First-principles data

CrHf2NbN4 (I-4m2, No. 119) by PBEsol → cell volume per atom 10.6 Å³/atom
Y2Fe2CGe2 (C2/m, No. 12) by MACE-MPA-0 (machine-learned potential) → cell volume per atom 16.2 Å³/atom
tetragonal strontium hafnium oxide (I4/mcm, No. 140), under 3 GPa pressure by MACE-MPA-0 (machine-learned potential) → cell volume per atom 13.7 Å³/atom
AgAuCu2In8 (I4/mmm, No. 139) by PBEsol → cell volume per atom 21.9 Å³/atom